Relaxed structures from a DFT study of the gas-phase protolysis NbF4I + HI → NbF3I2 + HF

They can include metastable forms and fragments. Learned potentials proposed many of the starting structures.

The reactants' complex (4 F, 1 H, 2 I and 1 Nb atoms, singlet), relaxed in ωB97X-D3(BJ):
8
pbc="F F F"
Nb 0.32 -0.09 -0.613
F 0.968 1.6 -0.172
F -0.478 -1.763 -0.431
F -1.393 0.645 -0.588
F 1.834 -0.802 0.206
I 0.911 -0.149 -3.136
I -0.347 -0.036 2.463
H -1.814 0.595 2.272
